RbPbBi (P63mc) was studied in DFT-PBEsol, where its modulus of rigidity (Hill average) equals 9.65 GPa, its aggregate Young's modulus Y (VRH) equals 24.73 GPa, its elastic tensor component C11 equals 33.01 GPa, its elastic tensor component C12 equals 15.42 GPa and its elastic tensor component C13 equals 12.42 GPa.
LiZrPtGa (F-43m, cubic) was studied in TASK, where its median optical transition energy E_med equals 3.788 eV.
Within DFT-r2SCAN, BaNiO3 (Pm-3m) is found to have a formation energy per atom of -1.65 eV atom⁻¹.
TaNb2S3Se3 (Cm, monoclinic) was studied in PET-OMat-S (machine-learned potential) (remark: doubtful: it includes the strain energy of another functional's geometry), where its formation energy per atom equals -0.93 eV atom⁻¹.
Within r2SCAN+D3(BJ), AuGaSeTe (P-6m2, hexagonal) (keeping the InGaSeTe lattice) is found to have an average DOS within approximately ±0.2 eV of the Fermi level of 0.312 states/eV per atom.
Within DFT-r2SCAN, Sn2Ge2As3P (C2, monoclinic) is found to have a theoretical density of 5.343 g/cm^3, a mean nearest-neighbor separation of 2.485 Å, a lattice constant a of 10.86 Å, a cell length b of 6.805 Å, a unit-cell parameter c of 6.720 Å and a conventional unit-cell parameter β of 127.0 deg.
MgLa2SiO6 (R-3, rhombohedral) was studied in DFT-PBEsol, where its electron effective mass m* equals 0.96 m0.
Within PET-OMat-S (machine-learned potential), Sc5Co (C2/m) is found to have a modulus of rigidity (Hill average) of 29.72 GPa, an aggregate Young's modulus Y (VRH) of 76.01 GPa, a Poisson's ratio νH in the Hill approximation of 0.279, a longitudinal wave velocity of the polycrystalline aggregate of 5.164 km/s, an aggregate shear-wave velocity VS of 2.860 km/s and a Debye temperature from elastic constants of 340.5 K.